DFT results

HISS predicts that Sc on In's site in bixbyite In2O3 (Ia-3) (on the In site with 6 O neighbours at a mean 2.19 Å, net spin 1 μB at charge +1 and 0 μB at charge 0) (remark: such values missed their lab check) has an effective phonon frequency ħΩ for charge state +1 in the +1/0 configuration coordinate diagram of 28 meV, an E(q = 0, R$_{eq}$ of q = +1) − E(q = 0, R$_{eq}$ of q = 0) of 1.44 eV, an electron–phonon coupling strength (Huang–Rhys factor) in charge state 0, from the geometry of charge state +1 of 38, an effective phonon frequency ħΩ for charge state 0 in the +1/0 configuration coordinate diagram of 35 meV and a free-to-bound emission linewidth at 0 K (electron capture in charge state +1) of 0.54 eV.
r2SCAN gives the Li–vacancy complex (Li$_{\mathrm{Zn}}$–Vac$_{\mathrm{In}}$) in ZnGaInO$_4$ (P2/m) (ordered cation arrangement, at the In site with 6 O nearest neighbours, mean distance 2.19 Å, net magnetization 2 μB in charge state -2 and 1 μB in charge state -3) (remark: one charge is never the lowest (negative U); the pair isn't bound at some charges; such values missed their lab check) an effective phonon frequency ħΩ for charge state -2 in the -2/-3 configuration coordinate diagram of 21 meV, an E(q = -3, R$_{eq}$ of q = -2) − E(q = -3, R$_{eq}$ of q = -3) of 0.51 eV, an electron–phonon coupling strength (Huang–Rhys factor) in charge state -3, from the geometry of charge state -2 of 11, an effective phonon frequency ħΩ for charge state -3 in the -2/-3 configuration coordinate diagram of 34 meV and a free-to-bound emission linewidth at 0 K (electron capture in charge state -2) of 0.41 eV.
DD-r²SCAN predicts that the Li–H complex (Li$_{\mathrm{Ga}}$–H$_{\mathrm{i}}$) in wurtzite GaN (P6$_3$mc) (N↑ − N↓ equivalent to 1 μB at q = 0 and 0 μB at q = -1) (remark: such values missed their lab check) has an effective phonon frequency ħΩ for charge state 0 in the 0/-1 configuration coordinate diagram of 35 meV, an E(q = -1, R$_{eq}$ of q = 0) − E(q = -1, R$_{eq}$ of q = -1) of 0.75 eV, an electron–phonon coupling strength (Huang–Rhys factor) in charge state -1, from the geometry of charge state 0 of 17, an effective phonon frequency ħΩ for charge state -1 in the 0/-1 configuration coordinate diagram of 40 meV and a free-to-bound emission linewidth at 0 K (electron capture in charge state 0) of 0.46 eV.
r2SCAN predicts that a La vacancy defect (Vac$_{\mathrm{La}}$) in hexagonal La$_2$O$_3$ (total magnetic moment 1 μB for q = 0 and 0 μB for q = -1, metastable configuration at q = -1) (remark: the same atoms are lower as another defect; such values missed their lab check) has an effective phonon frequency ħΩ for charge state 0 in the 0/-1 configuration coordinate diagram of 22 meV, an E(q = -1, R$_{eq}$ of q = 0) − E(q = -1, R$_{eq}$ of q = -1) of 1.25 eV, an electron–phonon coupling strength (Huang–Rhys factor) in charge state -1, from the geometry of charge state 0 of 37, an effective phonon frequency ħΩ for charge state -1 in the 0/-1 configuration coordinate diagram of 30 meV and a free-to-bound emission linewidth at 0 K (electron capture in charge state 0) of 0.52 eV.
r2SCAN predicts that substitutional Cr on the Al site (Cr$_{\mathrm{Al}}$) in corundum (Al$_2$O$_3$) (N↑ − N↓ equivalent to 1 μB at q = +2 and 2 μB at q = +1) (remark: such values missed their lab check) has an effective phonon frequency ħΩ for charge state +2 in the +2/+1 configuration coordinate diagram of 62 meV, an E(q = +1, R$_{eq}$ of q = +2) − E(q = +1, R$_{eq}$ of q = +1) of 1.02 eV, an electron–phonon coupling strength (Huang–Rhys factor) in charge state +1, from the geometry of charge state +2 of 13, an effective phonon frequency ħΩ for charge state +1 in the +2/+1 configuration coordinate diagram of 66 meV and a free-to-bound emission linewidth at 0 K (electron capture in charge state +2) of 0.71 eV.
DD-r²SCAN predicts that substitutional Be on the Si site (Be$_{\mathrm{Si}}$) in 4H-SiC (hexagonal Si site, spin moment 2 μB in charge state 0 and 1 μB in charge state -1) (remark: the spin is unsure; such values missed their lab check) has an effective phonon frequency ħΩ for charge state 0 in the 0/-1 configuration coordinate diagram of 48 meV, an E(q = -1, R$_{eq}$ of q = 0) − E(q = -1, R$_{eq}$ of q = -1) of 0.55 eV, an electron–phonon coupling strength (Huang–Rhys factor) in charge state -1, from the geometry of charge state 0 of 6.8 and an effective phonon frequency ħΩ for charge state -1 in the 0/-1 configuration coordinate diagram of 76 meV.
r2SCAN gives an O self-interstitial (O$_{\mathrm{i}}$) in monoclinic HfO$_2$ (P2$_1$/c) (N↑ − N↓ equivalent to 1 μB at q = +1 and 0 μB at q = 0) (remark: one vibration describes it poorly; such values missed their lab check) an effective phonon frequency ħΩ for charge state +1 in the +1/0 configuration coordinate diagram of 22 meV, an electron–phonon coupling strength (Huang–Rhys factor) in charge state 0, from the geometry of charge state +1 of 49, an effective phonon frequency ħΩ for charge state 0 in the +1/0 configuration coordinate diagram of 29 meV and a free-to-bound emission linewidth at 0 K (electron capture in charge state +1) of 0.40 eV.
HSE06 gives B on Si's site in β-Si3N4 (P63/m) (net spin 1 μB at charge 0 and 0 μB at charge -1) (remark: such values missed their lab check) an effective phonon frequency ħΩ for charge state 0 in the 0/-1 configuration coordinate diagram of 58 meV, an E(q = -1, R$_{eq}$ of q = 0) − E(q = -1, R$_{eq}$ of q = -1) of 0.97 eV, an electron–phonon coupling strength (Huang–Rhys factor) in charge state -1, from the geometry of charge state 0 of 12, an effective phonon frequency ħΩ for charge state -1 in the 0/-1 configuration coordinate diagram of 70 meV and a free-to-bound emission linewidth at 0 K (electron capture in charge state 0) of 0.67 eV.